Computed values

At the DFT (LDA) level, CaI3In (space group P21/m) (remark: doubtful: it includes the strain energy of another functional's geometry) shows an energy relative to the R3m phase of -77.32 meV atom⁻¹.